{"compound": "Ir(111) with one fcc-bound O atom per four top-layer Ir atoms (2×2 periodicity)", "system": "surface Ir atom (bonded to O and 9 Ir, and to Hf of the adsorbate; 1.3 Å below the adsorbate-free surface's top heavy atom) beside intact adsorbed Hf(NMe2)4, θ = 0.98 nm⁻²", "method": "RPBE ΔSCF on r2SCAN+rVV10 geometries", "remark": "its lab check passed, but had no case like this", "binding energy of the Ir 4f7/2 photoemission line (zero at the Fermi level, calibrated using one measured line) [eV]": 60.70, "ΔBE(Ir 4f7/2) vs. the substrate peak [eV]": -0.11}